Computed values

Crystal & Functional & Remark & Result \\
\hline
amorphous 26.6In2O3-45.6SnO2-16.5ZnO-11.4HfO2 (mol%) & r2SCAN+rVV10 & a learned potential made the glass & density 6.920 g/cm³; Young's modulus 124 GPa; mean coordination of the cations 5.66; mean bond length 2.106 Å; formation energy -1.95 eV/atom \\
a-Hf0.71Al0.29O1.59N0.177 & r2SCAN+rVV10 & a learned potential made the glass & density 8.331 g/cm³; Young's modulus 169 GPa; mean coordination of the cations 5.88; mean bond length 2.050 Å; formation energy -3.38 eV/atom \\
amorphous Nb25Ge13Al5Te57 oxide & r2SCAN with HSE06's shift & a learned potential made the glass & calculated Tauc gap 3.73 eV; refractive index at 633 nm 2.101 \\
amorphous Ge33Te37Se20S10 & r2SCAN+rVV10 & a learned potential made the glass & density 4.731 g/cm³; Young's modulus 20.4 GPa; mean coordination 2.67; mean bond length 2.513 Å; formation energy -0.0709 eV/atom \\
a-Si72H28 (2.260 g/cc) & r2SCAN+rVV10 & a learned potential made the glass & Young's modulus 96.5 GPa; mean bond length 2.323 Å; formation energy 0.239 eV/atom; pressure 5.2 GPa \\
a-Ge27Sb10Te41Se22 & r2SCAN with HSE06's shift & a learned potential made the glass & refractive index at 1550 nm 4.018 \\
a-Ge47Te34S19 & r2SCAN with HSE06's shift & a learned potential made the glass; this method failed a lab check: Tauc gap, between like materials & calculated Tauc gap 0.445 eV \\
amorphous Ga30Sb7S63 & r2SCAN+rVV10 & a learned potential made the glass & density 3.385 g/cm³; Young's modulus 32.2 GPa; mean bond length 2.330 Å; formation energy -0.528 eV/atom \\
a-Al0.54La0.46O0.782N0.479 & r2SCAN with HSE06's shift & a learned potential made the glass & calculated Tauc gap 3.55 eV; refractive index at 633 nm 2.120 \\
amorphous N55Si45 at 2.805 g/cm³ & r2SCAN & a learned potential made the glass & static dielectric constant 8.68 \\
amorphous Si85Mg15 oxide & r2SCAN & a learned potential made the glass & static dielectric constant 4.41 \\
Co65B25Si10 metallic glass & r2SCAN & a learned potential made the glass & density 7.699 g/cm³; mean coordination 11.9; mean bond length 2.363 Å; formation energy -0.0758 eV/atom \\
a-Si0.88Ba0.12O1.02N0.574 & r2SCAN with HSE06's shift & a learned potential made the glass & calculated Tauc gap 5.21 eV; refractive index at 633 nm 1.683 \\
amorphous 50Al2O3-31.8Sc2O3-18.2SiO2 (mol%) & r2SCAN & a learned potential made the glass & static dielectric constant 10.7 \\
amorphous Sb15Ge13Se72 & r2SCAN & a learned potential made the glass & static dielectric constant 12.4 \\
a-As32Ge24Te44 & r2SCAN & a learned potential made the glass & static dielectric constant 20.3 \\